DFT results

At the PBEsol+DMFT level, boron at the carbon position (site 1 of 2) in Ga₂V₈C₃N₃ (P3̄m1) (16.7% B doping) shows a largest long-lived d-shell local moment in the paramagnetic state of 0.416 μB and a largest instantaneous d-shell moment m_inst of 1.836 μB.
According to PBEsol+DMFT, GaRh₆Cr (P4/mmm) has a largest long-lived d-shell local moment in the paramagnetic state of 1.113 μB and a largest instantaneous d-shell moment m_inst of 2.394 μB.
According to PBEsol+DMFT, Y substituting for Rh in B2 RhAl (Pm-3m) (1 in 16) has a largest long-lived d-shell local moment in the paramagnetic state of 0.082 μB and a largest instantaneous d-shell moment m_inst of 1.143 μB.
According to PBEsol+DMFT, tin at the titanium position in Ti₂Ba₃O₆ (I4/mmm) (on 1 of 6 sublattice sites) has a largest long-lived d-shell local moment in the paramagnetic state of 0.562 μB and a largest instantaneous d-shell moment m_inst of 1.382 μB.
At the PBEsol+DMFT level, tin at the cobalt position in NbCoSr₂O₆ (Fm3̄m) (on 1 of 4 sublattice sites) shows a largest long-lived d-shell local moment in the paramagnetic state of 3.713 μB and a largest instantaneous d-shell moment m_inst of 3.750 μB.
At the PBEsol+DMFT level, palladium at the cobalt position (site 1 of 5) in Co₉Ir (P6̄m2) (11.1% Pd doping) shows a largest long-lived d-shell local moment in the paramagnetic state of 1.071 μB and a largest instantaneous d-shell moment m_inst of 1.697 μB.
According to PBEsol+DMFT, cobalt at the nickel position (next to 12 Ni) in Ni₇Cr (Fm3̄m) (on 1 of 28 sublattice sites) has a largest long-lived d-shell local moment in the paramagnetic state of 3.037 μB and a largest instantaneous d-shell moment m_inst of 3.428 μB.
According to PBEsol+DMFT, molybdenum at the niobium position in NbRb₂SeCl₅ (I4mm) (on 1 of 4 sublattice sites) has a largest long-lived d-shell local moment in the paramagnetic state of 1.051 μB and a largest instantaneous d-shell moment m_inst of 1.874 μB.
According to PBEsol+DMFT, indium at the copper position (site 2 of 3) in gamma-cupric molybdate (on 1 of 6 sublattice sites) has a largest long-lived d-shell local moment in the paramagnetic state of 0.949 μB and a largest instantaneous d-shell moment m_inst of 1.559 μB.
At the PBEsol+DMFT level, Mn₃Ge (P6₃/mmc) shows a largest long-lived d-shell local moment in the paramagnetic state of 1.544 μB and a largest instantaneous d-shell moment m_inst of 2.428 μB.
At the PBEsol+DMFT level, the (112̄0) surface of CrInO₂ (R3̄m) (4.5 Å slab) shows a largest long-lived d-shell local moment in the paramagnetic state of 2.931 μB and a largest instantaneous d-shell moment m_inst of 3.087 μB.
At the PBEsol+DMFT level, the (111) surface of Rh₃Ir (Pm3̄m) (4.4 Å slab) shows a largest long-lived d-shell local moment in the paramagnetic state of 0.198 μB, a largest instantaneous d-shell moment m_inst of 1.328 μB and a quasiparticle mass renormalization of 1.229.
According to PBEsol+DMFT, aluminum at the niobium position in niobium hemicarbide (Nb₂C) (P3̄m1) (on 1 of 18 sublattice sites) has a largest long-lived d-shell local moment in the paramagnetic state of 0.104 μB and a largest instantaneous d-shell moment m_inst of 1.684 μB.
According to PBEsol+DMFT, a neutral Pt vacancy (next to 4 Ni and 8 Pt) in Pt6PdNi (P4/mmm) (32-atom cell) has a largest long-lived d-shell local moment in the paramagnetic state of 0.548 μB and a largest instantaneous d-shell moment m_inst of 1.064 μB.
At the PBEsol+DMFT level, In₃MnZr (P2/m) (remark: not the ground state) shows a largest long-lived d-shell local moment in the paramagnetic state of 3.698 μB and a largest instantaneous d-shell moment m_inst of 3.809 μB.
According to PBEsol+DMFT, a neutral B interstitial in LaCr6S8 (R-3) (30-atom cell) has a largest long-lived d-shell local moment in the paramagnetic state of 0.322 μB and a largest instantaneous d-shell moment m_inst of 1.998 μB.